HSE06 ΔSCF on r2SCAN+rVV10 geometries gives a Cl atom (bonded to Al, and to Al of the surface) of intact adsorbed AlMe2Cl on AlN(0001) with 3/4 ML of F (1 ML = one per top-layer Al atom) (surface concentration Γ = 1.00 nm⁻²) (remark: not checked against measurements; the slab has an unscreened polarization field; at best metastable, as a reacted form is lower; a bond of the surface opens) an EB(Cl 2p3/2) minus EB of Cl bonded to Al in gaseous AlMe2Cl of 0.91 eV.
rev-vdW-DF2 with HSE06 band edges gives a cobalt interstitial in Pb₂ZrTiO₆ (PZT 50/50) in R3m (each chemical potential set to the energy per atom of the pure element) (remark: a lower state may be missing; not checked against measurements) a formation energy with the Fermi level at midgap of 1.52 eV and a defect charge state q (EF at midgap) of 2 e.
r2SCAN predicts that Ge on Cd's site in zinc-blende CdTe in F-43m (in its lowest form at each charge) (remark: not checked against measurements) has a V_rel (q = +2, EF = VBM) of 5.1 Å^3, a defect relaxation volume in charge state +2 at EF = E_CBM of 30.6 Å^3, a slope of defect formation energy vs. (001) biaxial tensile strain, charge state +2, Fermi level at VBM of -8 meV/% and a linear coefficient of E_f(ε) for uniaxial stress in the [110] direction, ε > 0 in tension, charge state +2, εF at the VBM of -4 meV/%.
PBE0-D3(BJ)//ωB97X-D3(BJ) predicts that the gas-phase ion-pair formation e⁻ + SnMe3(NiPr2) → SnMe2(NiPr2)⁺ + CH3⁻ + e⁻ (remark: not checked against measurements) has a thermodynamic energy threshold E_thr at 0 K of 8.58 eV.
HSE06 gives substitutional Ga on the Si site near the interface of Si₃N₄ on the polar faces of Al₀.₂₅Ga₀.₇₅N (0.8 Å into the amorphous Si3N4 from interface 2, the N face, (000-1), of Al0.25Ga0.75N against Si3N4, at a site bonded to 4 N) (remark: one site in one model) a M_tot (spin) for charge state 0 of 1 Bohr magnetons, a length of the shortest bond formed by the Ga atom, with N, charge state 0 of 1.816 Å, an IAO partial charge on Ga (charge state 0) of 0.83 e and a largest atomic Hirshfeld spin population, on N, charge state 0 of 0.69 Bohr magnetons.
r2SCAN+rVV10 predicts that anatase-type TiO₂ containing 1 interstitial H and 1 Ti-site Bi for every 16 formula units (min-energy config. found, stress = 0, SG Pm) (remark: not checked against measurements) has a mean bond distance around Ti of 1.941 Å, a d_min of Ti bonds of 1.738 Å, an effective CN of Ti atoms of 5.7, a maximum Ti displacement from the ideal position of 0.26 Å, a mean bond distance around Bi of 2.267 Å and a d_min of Bi bonds of 2.212 Å.
ωB97X-D3(BJ) predicts that the gas-phase ligand exchange In(C2H5)2F + Zn(C2H5)2 → In(C2H5)3 + Zn(C2H5)F has a reaction entropy ΔSr (298 K, 1 bar) of -12.0 J/(mol K) and a ZPE correction to ΔH_rxn of -1.1 kJ mol⁻¹.
r2SCAN ΔSCF on HSE06 geometries gives an O atom (bonded to 2 Si at 1.61 to 1.64 Å with an angle of 158°; 2.2 Å from the defect's centre; at the Si0.75Ge0.25/SiO2 interface at the channel's lower face) at a Si dangling bond (backed by two Ge and one O) with added S (charge -1; 0.9 Å into the amorphous SiO2 from the Si0.75Ge0.25/SiO2 interface at the channel's lower face) in a stack of Si₀.₇₅Ge₀.₂₅(001) channel strained to Si with HfO₂/SiO₂ as gate dielectric (remark: atoms' shifts narrowly missed their lab check; one small model of the interface; the alloy is an ordered stand-in) a ΔBE of O 1s (reference: mean line inside the a-SiO₂ on top of the channel, defect absent) of -1.73 eV.